Calculated properties

crystal  symmetry  system  theory  surface energy [J/m²]
cesium silver bismuth fluoride CsAg7Bi8F32  Cm  (010) face  r²SCAN  0.48
niobium telluride Nb3Te4  P6_3/m  (12-30) face  r²SCAN  0.59